Calculated properties

gaseous SiF3(OAc), name: (acetato)trifluorosilane by B2GP-PLYP-D3(BJ)//ωB97X-D3(BJ) (remark: not checked against measurements) -> first vertical ionization energy 11.46 eV, ionization energy (adiabatic) 10.79 eV, adiabatic electron affinity Eea 0.27 eV, first VDE of the corresponding monoanion 2.34 eV
gaseous ZrCl2(NH2)2, name: diamidodichlorozirconium by B2GP-PLYP-D3(BJ)//ωB97X-D3(BJ) (remark: not checked against measurements) -> first vertical ionization energy 9.86 eV, ionization energy (adiabatic) 9.12 eV, adiabatic electron affinity Eea 0.41 eV, first VDE of the corresponding monoanion 0.99 eV
gaseous Bi(NH2)3, name: triamidobismuth by ωB97M-V//ωB97X-D3(BJ) (remark: not checked against measurements) -> first vertical ionization energy 8.51 eV, ionization energy (adiabatic) 8.14 eV
gaseous CFCl2Br, name: bromodichlorofluoromethane by r2SCAN-D4//ωB97X-D3(BJ) (remark: this method's mean absolute error is over its lab check's limit) -> first vertical ionization energy 10.59 eV
gaseous Zr(SH), name: (sulfanyl)zirconium by PBE0-D3(BJ)//ωB97X-D3(BJ) (remark: not checked against measurements; a ground state's spin is unsure; the neutral has a lower form) -> first vertical ionization energy 6.55 eV, ionization energy (adiabatic) 6.44 eV, electron affinity (vertical) 0.87 eV, electron affinity (adiabatic, anion rearranged) 2.51 eV
gaseous MoCl3(OMe), name: trichloro(methoxo)molybdenum by PBE0-D3(BJ)//ωB97X-D3(BJ) (remark: not checked against measurements) -> first vertical ionization energy 8.38 eV, ionization energy (adiabatic) 8.04 eV, electron affinity (vertical) 1.35 eV, adiabatic electron affinity Eea 2.28 eV, first VDE of the corresponding monoanion 3.17 eV
gaseous TeMe(CF3), name: methyl(trifluoromethyl)tellurium by PBE0-D3(BJ)//ωB97X-D3(BJ) (remark: not checked against measurements) -> first vertical ionization energy 8.68 eV, ionization energy (adiabatic) 8.52 eV, adiabatic electron affinity Eea 0.47 eV, first VDE of the corresponding monoanion 1.64 eV
gaseous NbF2Cl, name: chlorodifluoroniobium by r2SCAN-D4//ωB97X-D3(BJ) (remark: not checked against measurements) -> first vertical ionization energy 8.43 eV, ionization energy (adiabatic) 8.18 eV, electron affinity (vertical) 1.00 eV
gaseous IrHF2, name: difluorohydridoiridium by ωB97M-V//ωB97X-D3(BJ) (remark: not checked against measurements) -> first vertical ionization energy 10.49 eV, ionization energy (adiabatic) 10.42 eV, electron affinity (vertical) 2.05 eV, adiabatic electron affinity Eea 2.43 eV, first VDE of the corresponding monoanion 2.70 eV
gaseous GeCl3(NSi2H6), name: trichloro(disilylamino)germane by B2GP-PLYP-D3(BJ)//ωB97X-D3(BJ) (remark: not checked against measurements) -> first vertical ionization energy 10.16 eV, ionization energy (adiabatic) 9.49 eV, electron affinity (vertical) 0.15 eV, adiabatic electron affinity Eea 1.60 eV, first VDE of the corresponding monoanion 3.48 eV
gaseous HfCl2(OMe)2, name: dichlorodimethoxohafnium by ωB97M-V//ωB97X-D3(BJ) (remark: not checked against measurements) -> first vertical ionization energy 10.73 eV, ionization energy (adiabatic) 10.08 eV, adiabatic electron affinity Eea 0.13 eV, first VDE of the corresponding monoanion 1.90 eV
gaseous BH3(CO), name: carbonyltrihydridoboron by r2SCAN-D4//ωB97X-D3(BJ) (remark: not checked against measurements) -> first vertical ionization energy 12.09 eV, IP_ad (cation rearranges during geometry optimization) 10.43 eV, adiabatic electron affinity Eea 0.17 eV, first VDE of the corresponding monoanion 1.35 eV